First-principles data

Q: What does r2SCAN+rVV10 give for a polar o-phase (Pca21) Hf0.5Zr0.5O2 (111) layer between two grounded Ir (111) contacts (6 cation planes thick, ordered alloy, fcc Ir strained to fit the film, abrupt single-domain model, polarization counted from cubic fluorite, polarized from bottom to top, with one O vacancy just above cation plane 5 from the bottom (by its place in the cubic fluorite), on a site that is threefold in the bulk, one per 45 Å², neutral cell, planes counted from the interface that the polarization points away from) (remark: not checked against measurements; the vacancy moved to another sort of site, and these values are for that one)?
A: The avg. cation Bader charge, cation plane no. 1 is 2.60 e, the avg. cation Bader charge, cation plane no. 2 is 2.67 e, the avg. cation Bader charge, cation plane no. 3 is 2.67 e, the avg. cation Bader charge, cation plane no. 4 is 2.67 e, the avg. cation Bader charge, cation plane no. 5 is 2.67 e and the avg. cation Bader charge, cation plane no. 6 is 2.47 e.

Q: What does r2SCAN+rVV10 give for a zero-bias junction of FE Hf0.5Zr0.5O2(001) (Pca2_1) with Ti-terminated TiN(111) on both sides (8 cation planes thick, ordered alloy, rock-salt TiN strained to fit the film, abrupt single-domain model, polarization counted from cubic fluorite, with W in place of all the outermost cations and 1 O added for each outermost cation at its top interface, polarized toward the top interface, planes counted from the interface that the polarization points away from) (remark: not checked against measurements)?
A: The avg. cation Bader charge, cation plane no. 1 is 2.25 e, the avg. cation Bader charge, cation plane no. 2 is 2.66 e, the avg. cation Bader charge, cation plane no. 3 is 2.67 e, the avg. cation Bader charge, cation plane no. 4 is 2.67 e, the avg. cation Bader charge, cation plane no. 5 is 2.67 e and the avg. cation Bader charge, cation plane no. 6 is 2.67 e.

Q: What does r2SCAN+rVV10 give for an MFM capacitor at 0 V (ferroelectric: Pca21 Hf0.5Zr0.5O2 (001), both electrodes: Si-terminated CoSi2 (001)) (8 cation planes thick, ordered alloy, fluorite-type CoSi2 strained to fit the film, abrupt single-domain model, polarization counted from cubic fluorite, with 1/2 F added for each outermost cation at its top interface, polarized toward the top interface, planes counted from the interface that the polarization points away from) (remark: not checked against measurements; the electrode is strained by up to 5.1%)?
A: The avg. cation Bader charge, cation plane no. 1 is 2.58 e, the avg. cation Bader charge, cation plane no. 2 is 2.67 e, the avg. cation Bader charge, cation plane no. 3 is 2.67 e, the avg. cation Bader charge, cation plane no. 4 is 2.67 e, the avg. cation Bader charge, cation plane no. 5 is 2.67 e and the avg. cation Bader charge, cation plane no. 6 is 2.67 e.

Q: What does r2SCAN+rVV10 give for a zero-bias junction of FE Hf0.5Zr0.5O2(001) (Pca2_1) with Ti-terminated TiC(111) on both sides (8 cation planes thick, ordered alloy, rock-salt TiC strained to fit the film, abrupt single-domain model, polarization counted from cubic fluorite, polarized from bottom to top, with one O moved from the film's outermost layer into the electrode at the bottom interface, one per 79 Å², neutral cell, planes counted from the interface that the polarization points away from) (remark: not checked against measurements; an electrode reconstructed; the defect may be spread over several sites; the film became distorted at an interface)?
A: The avg. cation Bader charge, cation plane no. 1 is 2.24 e, the avg. cation Bader charge, cation plane no. 2 is 2.67 e, the avg. cation Bader charge, cation plane no. 3 is 2.67 e, the avg. cation Bader charge, cation plane no. 4 is 2.67 e, the avg. cation Bader charge, cation plane no. 5 is 2.67 e and the avg. cation Bader charge, cation plane no. 6 is 2.64 e.

Q: What does r2SCAN+rVV10 give for a shorted capacitor of polar (Pca21) Hf0.5Zr0.5O2 (111) between Pt(111) electrodes (6 cation planes thick, ordered alloy, fcc Pt strained to fit the film, abrupt single-domain model, polarization counted from cubic fluorite, with 1/2 O added for each outermost cation at its top interface, polarized toward the top interface, planes counted from the interface that the polarization points away from) (remark: not checked against measurements; an electrode reconstructed; the film became distorted at an interface)?
A: The avg. cation Bader charge, cation plane no. 1 is 2.63 e, the avg. cation Bader charge, cation plane no. 2 is 2.67 e, the avg. cation Bader charge, cation plane no. 3 is 2.67 e, the avg. cation Bader charge, cation plane no. 4 is 2.67 e, the avg. cation Bader charge, cation plane no. 5 is 2.67 e and the avg. cation Bader charge, cation plane no. 6 is 2.63 e.

Task: estimate the r2SCAN+rVV10 result for the Mo/o-Hf0.5Zr0.5O2/Mo stack in short circuit ((001)-oriented Pca2_1 film, (110)-oriented metal) (8 cation planes thick, ordered alloy, bcc Mo strained to fit the film, abrupt single-domain model, polarization counted from cubic fluorite, with Pt in place of the metal of the electrode's first plane at its top interface, polarized away from the top interface, planes counted from the interface that the polarization points away from) (remark: not checked against measurements; an electrode reconstructed).
Answer: avg. cation Bader charge, cation plane no. 1 2.60 e, avg. cation Bader charge, cation plane no. 2 2.67 e, avg. cation Bader charge, cation plane no. 3 2.67 e, avg. cation Bader charge, cation plane no. 4 2.67 e, avg. cation Bader charge, cation plane no. 5 2.67 e and avg. cation Bader charge, cation plane no. 6 2.67 e

Q: What does r2SCAN+rVV10 give for a shorted capacitor of tetragonal (P4mm) PbTiO3 (001) between Ru(0001) electrodes (11 cation planes thick, ending in TiO2, hcp Ru strained to fit the film, abrupt single-domain model, planes counted from the interface that the polarization points away from) (remark: not checked against measurements)?
A: The avg. cation Bader charge, cation plane no. 1 is 2.17 e, the avg. cation Bader charge, cation plane no. 2 is 1.41 e, the avg. cation Bader charge, cation plane no. 3 is 2.28 e, the avg. cation Bader charge, cation plane no. 4 is 1.43 e, the avg. cation Bader charge, cation plane no. 5 is 2.28 e and the avg. cation Bader charge, cation plane no. 6 is 1.43 e.

Q: What does r2SCAN+rVV10 give for a NiAl(001)/PbZr0.5Ti0.5O3(001)/NiAl(001) capacitor (P4mm film, Ni-terminated electrodes) under short-circuit boundary conditions (17 cation planes thick, ending in (Zr,Ti)O2, ordered alloy, CsCl-type NiAl strained to fit the film, abrupt single-domain model, planes counted from the interface that the polarization points away from) (remark: not checked against measurements)?
A: The avg. cation Bader charge, cation plane no. 1 is 2.38 e, the avg. cation Bader charge, cation plane no. 2 is 1.41 e, the avg. cation Bader charge, cation plane no. 3 is 2.46 e, the avg. cation Bader charge, cation plane no. 4 is 1.40 e, the avg. cation Bader charge, cation plane no. 5 is 2.46 e and the avg. cation Bader charge, cation plane no. 6 is 1.40 e.

Q: What does r2SCAN+rVV10 give for the Au/o-ZrO2/Au stack in short circuit ((001)-oriented Pca2_1 film, (111)-oriented metal) (8 cation planes thick, fcc Au strained to fit the film, abrupt single-domain model, polarization counted from cubic fluorite, planes counted from the interface that the polarization points away from) (remark: not checked against measurements; an electrode reconstructed)?
A: The avg. cation Bader charge, cation plane no. 1 is 2.62 e, the avg. cation Bader charge, cation plane no. 2 is 2.67 e, the avg. cation Bader charge, cation plane no. 3 is 2.69 e, the avg. cation Bader charge, cation plane no. 4 is 2.69 e, the avg. cation Bader charge, cation plane no. 5 is 2.69 e and the avg. cation Bader charge, cation plane no. 6 is 2.69 e.

Task: estimate the r2SCAN+rVV10 result for the short-circuited Ru/wz-Al0.67Sc0.33N/Ru heterostructure with all layers (0001)-oriented (8 cation planes thick, ordered alloy with zigzag chains of the rarer cation, hcp Ru strained to fit the film, abrupt single-domain model, with 1/3 N added for each outermost cation at its top interface, polarized toward the top interface, planes counted from the interface that the polarization points away from) (remark: not checked against measurements).
Answer: avg. cation Bader charge, cation plane no. 1 2.20 e, avg. cation Bader charge, cation plane no. 2 2.23 e, avg. cation Bader charge, cation plane no. 3 2.23 e, avg. cation Bader charge, cation plane no. 4 2.23 e, avg. cation Bader charge, cation plane no. 5 2.23 e and avg. cation Bader charge, cation plane no. 6 2.23 e

Task: estimate the r2SCAN+rVV10 result for a shorted capacitor of wurtzite ZnO (0001) between Cu(111) electrodes (8 cation planes thick, fcc Cu strained to fit the film, abrupt single-domain model, planes counted from the interface that the polarization points away from) (remark: not checked against measurements).
Answer: avg. cation Bader charge, cation plane no. 1 1.25 e, avg. cation Bader charge, cation plane no. 2 1.27 e, avg. cation Bader charge, cation plane no. 3 1.27 e, avg. cation Bader charge, cation plane no. 4 1.27 e, avg. cation Bader charge, cation plane no. 5 1.27 e and avg. cation Bader charge, cation plane no. 6 1.27 e

Task: estimate the r2SCAN+rVV10 result for a zero-bias junction of FE Hf0.5Zr0.5O2(001) (Pca2_1) with Ta-terminated TaN(111) on both sides (8 cation planes thick, ordered alloy, rock-salt TaN strained to fit the film, abrupt single-domain model, polarization counted from cubic fluorite, with 1/2 F added for each outermost cation at its top interface, polarized away from the top interface, planes counted from the interface that the polarization points away from) (remark: not checked against measurements; an electrode reconstructed).
Answer: avg. cation Bader charge, cation plane no. 1 2.53 e, avg. cation Bader charge, cation plane no. 2 2.67 e, avg. cation Bader charge, cation plane no. 3 2.67 e, avg. cation Bader charge, cation plane no. 4 2.67 e, avg. cation Bader charge, cation plane no. 5 2.67 e and avg. cation Bader charge, cation plane no. 6 2.67 e

Q: What does r2SCAN+rVV10 give for the W/o-HfO2/W stack in short circuit ((001)-oriented Pca2_1 film, (110)-oriented metal) (8 cation planes thick, bcc W strained to fit the film, abrupt single-domain model, polarization counted from cubic fluorite, with 1/2 H added for each outermost cation at its top interface, polarized away from the top interface, planes counted from the interface that the polarization points away from) (remark: not checked against measurements)?
A: The avg. cation Bader charge, cation plane no. 1 is 2.50 e, the avg. cation Bader charge, cation plane no. 2 is 2.65 e, the avg. cation Bader charge, cation plane no. 3 is 2.65 e, the avg. cation Bader charge, cation plane no. 4 is 2.65 e, the avg. cation Bader charge, cation plane no. 5 is 2.66 e and the avg. cation Bader charge, cation plane no. 6 is 2.66 e.

Q: What does r2SCAN+rVV10 give for a shorted thin-film capacitor of wurtzite-structured Al0.67Sc0.33N(0001) with Ti-terminated TiN(111) as top and bottom electrodes (8 cation planes thick, ordered alloy with zigzag chains of the rarer cation, rock-salt TiN strained to fit the film, abrupt single-domain model, polarized from bottom to top, with one N vacancy in the layer of cation plane 2 from the bottom, one per 55 Å², neutral cell, planes counted from the interface that the polarization points away from) (remark: not checked against measurements; the electrode is strained by up to 5.6%)?
A: The avg. cation Bader charge, cation plane no. 1 is 2.11 e, the avg. cation Bader charge, cation plane no. 2 is 1.99 e, the avg. cation Bader charge, cation plane no. 3 is 2.22 e, the avg. cation Bader charge, cation plane no. 4 is 2.22 e, the avg. cation Bader charge, cation plane no. 5 is 2.23 e and the avg. cation Bader charge, cation plane no. 6 is 2.23 e.

Q: What does r2SCAN+rVV10 give for a shorted capacitor of wurtzite Ga0.67Sc0.33N (0001) between Ta-ended TaC(111) electrodes (8 cation planes thick, ordered alloy with zigzag chains of the rarer cation, rock-salt TaC strained to fit the film, abrupt single-domain model, planes counted from the interface that the polarization points away from) (remark: not checked against measurements)?
A: The avg. cation Bader charge, cation plane no. 1 is 1.67 e, the avg. cation Bader charge, cation plane no. 2 is 1.70 e, the avg. cation Bader charge, cation plane no. 3 is 1.70 e, the avg. cation Bader charge, cation plane no. 4 is 1.70 e, the avg. cation Bader charge, cation plane no. 5 is 1.70 e and the avg. cation Bader charge, cation plane no. 6 is 1.70 e.

Q: What does r2SCAN+rVV10 give for an MFM capacitor at 0 V (ferroelectric: Pca21 ZrO2 (001), both electrodes: Co-terminated CoSi2 (001)) (8 cation planes thick, fluorite-type CoSi2 strained to fit the film, abrupt single-domain model, polarization counted from cubic fluorite, polarized from bottom to top, with one O moved from the film's outermost layer into the electrode at the top interface, one per 53 Å², neutral cell, planes counted from the interface that the polarization points away from) (remark: not checked against measurements)?
A: The avg. cation Bader charge, cation plane no. 1 is 2.62 e, the avg. cation Bader charge, cation plane no. 2 is 2.68 e, the avg. cation Bader charge, cation plane no. 3 is 2.68 e, the avg. cation Bader charge, cation plane no. 4 is 2.68 e, the avg. cation Bader charge, cation plane no. 5 is 2.68 e and the avg. cation Bader charge, cation plane no. 6 is 2.68 e.